First-principles data

## Co2AuZn (space group C2/m)
DFT (PBE) results
average DOS within approximately ±0.4 eV of the Fermi level: 0.948 states/eV per atom
spin polarisation in the vicinity of the Fermi level: -65.80 %
maximum local spin moment: 1.637 Bohr magnetons

## Mn2AsP (space group P21/c), (2,2) superlattice
PET-OMat-S (machine-learned potential) results
isotropic shear modulus μ (Hill approximation): 94.75 GPa
Hill Young's modulus E_H: 236.5 GPa
ν (Hill average): 0.248
speed of sound (longitudinal, polycrystalline): 6.431 km s⁻¹
S-wave velocity of the polycrystalline material: 3.723 km s⁻¹
Debye temperature Θ_D from the average sound velocity: 521.8 K

## Y2Au2SnGe (space group P3m1), (1,1) superlattice
DFT (PBEsol) results
remark: doubtful: it includes the strain energy of another functional's geometry
E_f: -0.88 eV per atom

## SnGe3S2Te2 (space group Pm)
r2SCAN+rVV10 results
remark: doubtful
CBM effective mass: 0.22 m_e

## InTe, sheet, two layers, turned 180°, Te over Te
HSE06 hybrid DFT results
ionization potential: 5.57 eV

## PbHfN2 (space group Ima2)
DFT (PBEsol) results
CBM effective mass: 0.43 m_e

## GaSe, sheet, two layers, parallel, Se over a hollow
PBE+D3(BJ) results
electron affinity (EA): 3.96 eV

## Ag2CuSn (space group Pm)
DFT (PBE) results
computed band gap: 0.00 eV

## Li2SrNb2O7 (space group I4/mmm)
SevenNet-0 (machine-learned potential) results
E_f: -2.64 eV per atom

## KGeSb (space group P63mc)
DFT (PBEsol) results
cell volume per atom: 31.4 Å^3/atom

## NiClBr, nanosheet, two monolayers stacked with a 180° twist, chlorine above chlorine
PBE+D3(BJ) results
remark: doubtful
electron affinity (EA): 4.99 eV

## CdI2, nanosheet, 2L, θ = 0°, I aligned over a deeper I atom
DFT-LDA results
computed smallest direct gap: 2.525 eV